Simulation summary

crystal	theory	remark	result
melt-quenched amorphous Ga₀.₃Se₀.₇	r2SCAN+rVV10	a learned potential made the glass	Young's modulus 25.1 GPa; mean coordination 2.88; mean bond length 2.420 Å; formation energy -0.404 eV/atom
melt-quenched amorphous C₆₅B₃₅ (mass density 2.890 g cm⁻³)	r2SCAN+rVV10	a learned potential made the glass	Young's modulus 521 GPa; mean coordination 4.08; mean bond length 1.596 Å; formation energy 0.483 eV/atom; pressure 11 GPa
melt-quenched amorphous Si₀.₂C₀.₁₅N₀.₁₅H₀.₅ (mass density 1.831 g cm⁻³)	r2SCAN+rVV10	a learned potential made the glass	Young's modulus 57.6 GPa; mean bond length 1.792 Å; formation energy -0.359 eV/atom; pressure 1.7 GPa
melt-quenched amorphous C₀.₄Si₀.₄N₀.₂ (mass density 2.965 g cm⁻³)	r2SCAN+rVV10	a learned potential made the glass	Young's modulus 294 GPa; mean coordination 3.67; mean bond length 1.793 Å; formation energy -0.119 eV/atom; pressure 0.56 GPa
melt-quenched amorphous C₀.₉Si₀.₁ (mass density 2.062 g cm⁻³)	r2SCAN+rVV10	a learned potential made the glass	Young's modulus 198 GPa; mean coordination 3.17; mean bond length 1.550 Å; formation energy 0.570 eV/atom; pressure -1.0 GPa
melt-quenched amorphous C₆₅B₂₆N₉ (mass density 3.010 g cm⁻³)	r2SCAN+rVV10	a learned potential made the glass	Young's modulus 587 GPa; mean coordination 3.79; mean bond length 1.553 Å; formation energy 0.329 eV/atom; pressure 14 GPa
melt-quenched amorphous Si₀.₃₅B₀.₁₁C₀.₄₆N₀.₀₈ (mass density 2.866 g cm⁻³)	r2SCAN+rVV10	a learned potential made the glass	Young's modulus 307 GPa; mean bond length 1.818 Å; formation energy 0.0635 eV/atom; pressure -1.7 GPa
melt-quenched amorphous B₀.₂C₀.₃₈N₀.₁₈H₀.₂₄ (mass density 3.118 g cm⁻³)	r2SCAN+rVV10	a learned potential made the glass	Young's modulus 610 GPa; mean coordination 3.86; mean bond length 1.510 Å; formation energy 0.163 eV/atom; pressure 50 GPa
amorphous C65B25N10 at 3.268 g/cm³	r2SCAN+rVV10	a learned potential made the glass	Young's modulus 741 GPa; mean coordination 4.00; mean bond length 1.554 Å; formation energy 0.369 eV/atom; pressure 26 GPa
melt-quenched amorphous C₀.₉₂H₀.₀₈ (mass density 2.425 g cm⁻³)	r2SCAN+rVV10	a learned potential made the glass	Young's modulus 338 GPa; mean coordination 3.25; mean bond length 1.458 Å; formation energy 0.531 eV/atom; pressure 4.6 GPa
melt-quenched amorphous Si₀.₁C₀.₈₅N₀.₀₅ (mass density 3.136 g cm⁻³)	r2SCAN+rVV10	a learned potential made the glass	Young's modulus 560 GPa; mean coordination 3.74; mean bond length 1.595 Å; formation energy 0.505 eV/atom; pressure 9.7 GPa
melt-quenched amorphous C₀.₈Si₀.₂ (mass density 2.097 g cm⁻³)	r2SCAN+rVV10	a learned potential made the glass	Young's modulus 158 GPa; mean coordination 3.23; mean bond length 1.653 Å; formation energy 0.558 eV/atom; pressure -1.3 GPa